## wurtzite ZnO (space group P63mc), Sb on Zn's site, net spin 0 μB at charge +3 and 1 μB at charge +2, in a metastable form at charge +3
DD-r²SCAN results
remark: one charge is never the lowest (negative U)
mass-weighted displacement ΔQ between the charge states (+3/+2): 2.57 amu^½ Å
largest displacement of an atom between the charge states (+3/+2): 0.16 Å

## C (space group Fd3̄m, no. 227), beryllium-vacancy complex, μ_tot(q = 0) = 0 μB, μ_tot(q = -1) = 1 μB
DFT (r2SCAN) results
mass-weighted displacement ΔQ between the charge states (0/-1): 0.94 amu^½ Å
largest displacement of an atom between the charge states (0/-1): 0.29 Å

## monoclinic ZrO₂ (space group P2₁/c, no. 14), iridium substitutional on zirconium, μ_tot(q = 0) = 1 μB, μ_tot(q = -1) = 0 μB
DD-r²SCAN results
mass-weighted displacement ΔQ between the charge states (0/-1): 1.51 amu^½ Å
largest displacement of an atom between the charge states (0/-1): 0.10 Å

## α-quartz SiO₂, complex formed by a zirconium substitutional on silicon and the oxygen self-interstitial, μ_tot(q = +1) = 1 μB, μ_tot(q = 0) = 0 μB
hybrid DFT (HSE06) results
remark: it has rearranged away from the named sites
mass-weighted displacement ΔQ between the charge states (+1/0): 12.50 amu^½ Å
largest displacement of an atom between the charge states (+1/0): 1.14 Å

## GaN, complex formed by an iron substitutional on gallium and the nitrogen self-interstitial, μ_tot(q = 0) = 4 μB, μ_tot(q = -1) = 3 μB
DFT (r2SCAN) results
mass-weighted displacement ΔQ between the charge states (0/-1): 3.36 amu^½ Å
largest displacement of an atom between the charge states (0/-1): 0.56 Å

## tetragonal SrTiO₃, ruthenium substitutional on titanium, μ_tot(q = -1) = 1 μB, μ_tot(q = -2) = 0 μB
hybrid DFT (HSE06) results
remark: depends on the cell's size; may include a distortion of the host itself
mass-weighted displacement ΔQ between the charge states (-1/-2): 1.44 amu^½ Å
largest displacement of an atom between the charge states (-1/-2): 0.06 Å

## rutile SnO₂, vanadium substitutional on tin, μ_tot(q = +1) = 0 μB, μ_tot(q = 0) = 1 μB
HISS results
mass-weighted displacement ΔQ between the charge states (+1/0): 3.22 amu^½ Å
largest displacement of an atom between the charge states (+1/0): 0.16 Å

## extra O atom at an interstitial site near the amorphous Al₂O₃/amorphous SiO₂ interface, within amorphous Al₂O₃, 0.9 Å off interface 2, attached to 4 Al in charge state q = +2, to 4 Al in charge state q = -2
hybrid DFT (HSE06) results
remark: one site in one model; a metastable level; the defect moves or rebonds away from this site; a charge may be bound only by the small cell; this method missed its lab check; includes rebonding
mass-weighted displacement ΔQ between the charge states (0/-1): 7.7 amu^½ Å

## Si, complex formed by germanium at a substitutional site and platinum at a substitutional site, μ_tot(q = +2) = 0 μB, μ_tot(q = +1) = 1 μB
DD-r²SCAN results
remark: the pair isn't bound at some charges
mass-weighted displacement ΔQ between the charge states (+2/+1): 2.15 amu^½ Å
largest displacement of an atom between the charge states (+2/+1): 0.11 Å

## hexagonal La₂O₃ (space group P3̄m1, no. 164), carbon substitutional on oxygen, μ_tot(q = -1) = 1 μB, μ_tot(q = -2) = 0 μB
hybrid DFT (HSE06) results
mass-weighted displacement ΔQ between the charge states (-1/-2): 2.22 amu^½ Å
largest displacement of an atom between the charge states (-1/-2): 0.06 Å

## 4H-SiC (space group P6₃mc, no. 186), complex formed by an aluminum substitutional on silicon and a silicon monovacancy, at the h site of Si and the k site of Si, spin moment 2 μB in charge state -1 and 3 μB in charge state -2
HISS results
remark: the same atoms are lower as another defect; the spin is unsure; may be a broken-symmetry spin state; the pair isn't bound at some charges
mass-weighted displacement ΔQ between the charge states (-1/-2): 0.68 amu^½ Å
largest displacement of an atom between the charge states (-1/-2): 0.07 Å

## an O vacancy near the interface of HfO2/SiO2 on Si(001) (model 2), 4.6 Å into the amorphous HfO2 from interface 3, the second interface of SiO2 with HfO2, at a site bonded to 3 Hf
hybrid DFT (HSE06) results
remark: one site in one model; one charge is only metastable; the glass itself may hold the carrier; a lower structure may be missing; this method missed its lab check; includes rebonding
mass-weighted displacement ΔQ between the charge states (+2/0): 26.0 amu^½ Å

## an O vacancy near the interface of GeO2 on Ge(001), 2.7 Å into the amorphous GeO2 from interface 1, at a site bonded to 2 Ge
hybrid DFT (HSE06) results
remark: one site in one model; one charge is only metastable; includes a wider rearrangement of the stack; its rebonding leaves an atom further out short of a bond; not converged with the cell's size; this method missed its lab check; includes rebonding
mass-weighted displacement ΔQ between the charge states (0/-2): 26.8 amu^½ Å

## zinc-blende ZnS, lead substitutional on zinc, μ_tot(q = +2) = 0 μB, μ_tot(q = +1) = 1 μB
hybrid DFT (HSE06) results
mass-weighted displacement ΔQ between the charge states (+2/+1): 2.03 amu^½ Å
largest displacement of an atom between the charge states (+2/+1): 0.13 Å

## oxygen vacancy near the interface between Al₂O₃ and In-terminated InP(001), 3.3 Å into the amorphous Al2O3 from interface 2, the lower cation-terminated (001) face of InP against Al2O3, at a site bonded to 3 Al
hybrid DFT (HSE06) results
remark: one site in one model; one charge is only metastable; a nearby site is lower; a lower state of another sort isn't counted; includes a wider rearrangement of the stack; a lower structure may be missing; this method missed its lab check; includes rebonding
mass-weighted displacement ΔQ between the charge states (+2/+1): 14.3 amu^½ Å

## monoclinic HfO₂, complex formed by an aluminum substitutional on hafnium and an oxygen monovacancy, O site with Hf coordination number 3 and average bond distance 2.08 Å, supercell moment 1 μB for charge 0, 0 μB for charge -1, metastable atomic arrangement for charge -1
DFT (r2SCAN) results
mass-weighted displacement ΔQ between the charge states (0/-1): 3.09 amu^½ Å
largest displacement of an atom between the charge states (0/-1): 0.19 Å